Calculated properties

| formula | case | functional | remark | result |
|---|---|---|---|---|
| amorphous indium-gallium oxide (1:2 In:Ga) | O atom (bonded to 2 In and 2 Ga; 3.51 Å from the defect) at an O vacancy (charge +2; the missing O was bonded to 3 In and 1 Ga; nearest metals In at 2.3 Å, In at 2.3 Å, Ga at 2.5 Å, In at 2.9 Å and Ga at 3.6 Å) | r²SCAN | such values missed their lab check; a learned potential made the glass; includes a lasting rearrangement of the glass | quadrupole coupling C_Q of ¹⁷O 4.80 MHz; field-gradient asymmetry η 0.63 |
| amorphous In-Ga-Zn oxide (In:Ga:Zn = 1:4:1) | O atom (bonded to 2 Ga and 1 Zn; to 3 Ga and 1 Zn without the defect; 2.70 Å from the defect) at an O vacancy (charge +2; the missing O was bonded to 2 Ga and 1 Zn; nearest metals Zn at 2.0 Å, Ga at 2.4 Å, Ga at 3.0 Å, Zn at 3.5 Å and In at 3.6 Å) | LAK on r2SCAN geometries | such values missed their lab check; a learned potential made the glass | quadrupole coupling C_Q of ¹⁷O 4.52 MHz |
| amorphous gallium-zinc oxide (2:1 Ga:Zn) | O atom (bonded to 3 Ga at 1.82 to 1.99 Å), quenched structure 3, no defects | r²SCAN | such values missed their lab check; a learned potential made the glass | quadrupole coupling C_Q of ¹⁷O 5.49 MHz; field-gradient asymmetry η 0.62 |
| amorphous gallium-zinc oxide (1:1 Ga:Zn) | O atom (of a hydroxyl; neighbours Zn at 2.04 Å (which has 4 O), Zn at 2.08 Å (4 O), Zn at 2.15 Å (4 O); H at 0.983 Å; 0.98 Å from the defect) at interstitial H (charge +1; as a hydroxyl; nearest metals Zn at 2.4 Å, Zn at 2.5 Å, Zn at 2.5 Å, Ga at 3.0 Å and Zn at 3.0 Å) | LAK on r2SCAN geometries | such values missed their lab check; a learned potential made the glass | quadrupole coupling C_Q of ¹⁷O -5.01 MHz; field-gradient asymmetry η 0.48 |